At the ωB97M-V/C-PCM//B3LYP-D4 level, the splitting of Si(OH)3-OGe(OH)3 (model cluster for the oxide of SiGe) at its Si–O bond by HF together with H3O⁺ in aqueous medium (explicit solvation by 3 extra waters, 1 molar etchant in preassociated form, associative channel) (remark: this method missed its lab check; the change with temperature is unreliable) shows a log10 of the Eyring rate constant per bond (s⁻¹) at 80 °C and 1 M preassociated etchant of 1.0.
According to LC-ωPBE-D3(BJ)/SMD//B3LYP-D4, Si-Si oxidation by HO2⁻(aq) at SiHF-Si (edge of H-passivated Si10 cage, Si(100) cluster model) (3 more waters included explicitly, 1 mol dm⁻³ etchant, oxidation proceeds stepwise) (remark: this method missed its lab check; the change with temperature is unreliable) has a log10 of the reaction rate per bond in 1/s from the Eyring equation at 80 °C with 1 M etchant of 5.8.
According to PBE0-D3(BJ)/SMD//B3LYP-D4, the splitting of GeF3-OSiH3 (model cluster for the oxide of SiGe) at its Ge–O bond by HF together with H3O⁺ in aqueous medium (explicit solvation by 3 extra waters, 1 molar etchant in preassociated form, associative channel) (remark: this method missed its lab check; the change with temperature is unreliable; rough, as its top isn't a saddle) has a log10 of the Eyring rate constant per bond (s⁻¹) at 80 °C and 1 M preassociated etchant of 5.5.
According to PBE0-D3(BJ)/SMD//B3LYP-D4, the aqueous cleavage of the Si-O bond of Si(OSi(OH)3)(OH)2-OSi(OH)3 (a cluster model of SiO2) by acid hydrolysis with H3O⁺ (extra explicit waters: 3, etchant: 1 M, mechanism: associative) (remark: this method missed its lab check; the change with temperature is unreliable; probably too high, as the hydronium must stay beside the bond) has a log10 of the reaction rate per bond in 1/s from the Eyring equation at 80 °C with 1 M etchant of -0.8 and a log10 of the reaction rate per bond in 1/s from the Eyring equation at 160 °C with 1 M etchant of -0.3.
At the LC-ωPBE-D3(BJ)/SMD//B3LYP-D4 level, the Si-C bond-breaking step in wet etching of low-k OSG (modeled by the SiF3-CH3 cluster) by aqueous F⁻ (extra explicit waters: 4, etchant: 1 M, mechanism: associative) (remark: this method missed its lab check; the change with temperature is unreliable) shows a log10 of the reaction rate per bond in 1/s from the Eyring equation at 80 °C with 1 M etchant of -6.9.
According to PBE0-D3(BJ)/SMD//B3LYP-D4, aqueous Sn-O scission with OH⁻ as the etching species (Sn(OH)3-OSn(OH)3 cluster for SnO2) (no further explicit waters, etchant at 1 mol/L, hydrolysis) (remark: this method missed its lab check; the change with temperature is unreliable; the metal has fewer neighbors than in many solids, so may react far more easily than its film; the metal may hold too few waters; with so few waters the separated reactants lie too high, so the etchant seems too reactive; ωB97M-V's barriers on metals are below measured ones; forms with a further bridge, which can be much lower, were left out) has a log10 of the reaction rate per bond in 1/s from the Eyring equation at 80 °C with 1 M etchant of -0.8.
According to r2SCAN-D4/SMD//B3LYP-D4, the aqueous cleavage of the Si-O bond of Si(CH3)(OH)2-OH (a cluster model of a low-k organosilicate) by HF (3 further explicit waters, etchant at 1 mol/L, associative path) (remark: this method missed its lab check; the change with temperature is unreliable) has a log10 of the reaction rate per bond in 1/s from the Eyring equation at 80 °C with 1 M etchant of 1.5.
At the LC-ωPBE-D3(BJ)/SMD//B3LYP-D4 level, Si–N bond scission by aqueous HF in the presence of H3O⁺ for the SiH2(NH2)–NHSiH3 cluster model of H-rich SiN_x or polysilazane (explicit solvation by 3 extra waters, 1 molar etchant in preassociated form, associative channel) (remark: this method missed its lab check; the change with temperature is unreliable; probably overstates the barrier, as another protonated group would leave first; ωB97M-V's Si-N barriers are far below those from measured etch rates) shows a log10 of the Eyring rate constant per bond (s⁻¹) at 80 °C and 1 M preassociated etchant of 9.7.
At the r2SCAN-D4/SMD//B3LYP-D4 level, the wet-etch reaction in which HF in water breaks the Si-Si bond of silicon modeled as a SiH2(SiH3)-SiH3 cluster (no further explicit waters, etchant at 1 mol/L, direct path with no adduct) (remark: this method missed its lab check; the change with temperature is unreliable) shows a log10 of the reaction rate per bond in 1/s from the Eyring equation at 80 °C with 1 M etchant of -13.8.
At the LC-ωPBE-D3(BJ)/SMD//B3LYP-D4 level, the aqueous-phase reaction of H3PO4, aided by H3O⁺, with the silicon nitride model compound Si(NH2)3-NHSiH3 to break the Si–N bond (explicit solvation by 3 extra waters, 1 molar etchant in preassociated form, associative channel) (remark: this method missed its lab check; the change with temperature is unreliable; probably overstates the barrier, as another protonated group would leave first; ωB97M-V's Si-N barriers are far below those from measured etch rates) shows a log10 of the Eyring rate constant per bond (s⁻¹) at 80 °C and 1 M preassociated etchant of 5.4 and a log10 of the Eyring rate constant per bond (s⁻¹) at 160 °C and 1 M preassociated etchant of 6.9.
At the r2SCAN-D4/SMD//B3LYP-D4 level, the aqueous cleavage of the B-N bond of B(OH)2-NHB(NH2)2 (a cluster model of boron nitride) by HF (extra explicit waters: 3, etchant: 1 M, mechanism: associative) (remark: this method missed its lab check; the change with temperature is unreliable) shows a log10 of the reaction rate per bond in 1/s from the Eyring equation at 80 °C with 1 M etchant of 3.3.
According to ωB97M-V/C-PCM//B3LYP-D4, Ge–Si bond oxidation in Ge(OH)3-SiH3 (SiGe cluster model) by aqueous H2O2 (3 more waters included explicitly, 1 mol dm⁻³ etchant, oxidation proceeds stepwise) (remark: this method missed its lab check; the change with temperature is unreliable; ωB97M-V's barriers for Ge and SiGe are far above those from measured etch rates) has a log10 of the reaction rate per bond in 1/s from the Eyring equation at 80 °C with 1 M etchant of -2.4.
At the PBE0-D3(BJ)/SMD//B3LYP-D4 level, the aqueous oxidation of the Si-Si bond of Si(OH)-Si under the dimer of a nine-atom cage cut from Si(100) and capped with H (a cluster model of silicon) by peracetic acid (3 more waters included explicitly, 1 mol dm⁻³ etchant, oxidation proceeds stepwise) (remark: this method missed its lab check; the change with temperature is unreliable) shows a log10 of the reaction rate per bond in 1/s from the Eyring equation at 80 °C with 1 M etchant of 0.4.
According to LC-ωPBE-D3(BJ)/SMD//B3LYP-D4, aqueous Ga-As scission with HF2⁻ as the etching species (Ga(OH)2(H2O)-AsH2 cluster for GaAs) (plus 3 explicit H2O, etchant conc. 1 M, route beginning with attachment of the incoming group to the metal) (remark: this method missed its lab check; the change with temperature is unreliable; the metal has fewer neighbors than in many solids, so may react far more easily than its film; the metal may hold too few waters; ωB97M-V's barriers on metals are below measured ones) has a log10 of the reaction rate per bond in 1/s from the Eyring equation at 80 °C with 1 M etchant of 3.3.
At the r2SCAN-D4/SMD//B3LYP-D4 level, the reaction in water in which peracetic acid oxidizes the Si–Si bond of SiF3–SiH3 (a molecular model of silicon) (3 more waters included explicitly, 1 mol dm⁻³ etchant, oxidation proceeds stepwise) (remark: this method missed its lab check; the change with temperature is unreliable) shows a log10 of the reaction rate per bond in 1/s from the Eyring equation at 80 °C with 1 M etchant of 7.2.
According to PBE0-D3(BJ)/SMD//B3LYP-D4, acidic Si–O hydrolysis (cluster: SiF3-OSi(OH)2F, model for: SiO2, etchant: aq. H3O⁺) (extra explicit waters: 3, etchant: 1 M, mechanism: associative) (remark: this method missed its lab check; the change with temperature is unreliable; probably too high, as the hydronium must stay beside the bond) has a log10 of the reaction rate per bond in 1/s from the Eyring equation at 80 °C with 1 M etchant of 1.0 and a log10 of the reaction rate per bond in 1/s from the Eyring equation at 160 °C with 1 M etchant of 1.1.